{"formula": "wurtzite AlN(0001) thin-film capacitor with its top and bottom Pt(111) electrodes shorted together", "case": "8 cation planes thick, fcc Pt strained to fit the film, abrupt single-domain model, with 1 N removed and 1 O added for each outermost cation at its top interface, polarized away from the top interface, planes counted from the interface that the polarization points away from", "xc": "r2SCAN+rVV10", "remark": "not checked against measurements; an electrode reconstructed", "average cation charge from Bader analysis in cation layer 7 [e]": 2.40, "average cation charge from Bader analysis in cation layer 8 [e]": 2.35}